First-principles data

| Compound | Symmetry | System | Method | Remark | log10 of the vacancy concentration per host atom required to trap 50% of the Cl at 100 °C | log10 of the vacancy concentration per host atom required to trap 50% of the Cl at 400 °C | log10 of the vacancy concentration per host atom required to trap 50% of the Cl at 800 °C |
|---|---|---|---|---|---|---|---|
| ruthenium monosilicide (RuSi) | Pm-3m, no. 221 | chlorine trapped by the silicon vacancy | RPBE on rescaled r2SCAN geometries | not checked against measurements; the small cell strains the interstitial, raising its energy | -65.9 | -36.6 | -23.1 |
| Ru2Al3 | I4/mmm, no. 139 | chlorine trapped by the ruthenium vacancy | PBEsol on rescaled r2SCAN geometries | not checked against measurements | -42.2 | -23.7 | -15.1 |
| scandium trialuminide (Al3Sc) | Pm-3m, no. 221 | chlorine trapped by the scandium vacancy | PBEsol on rescaled r2SCAN geometries | not checked against measurements | -39.1 | -21.5 | -13.3 |
| CuAl2 | I4/mcm | Cl trapped at a vacancy of Al | r2SCAN | not checked against measurements | -21.8 | -12.5 | -8.2 |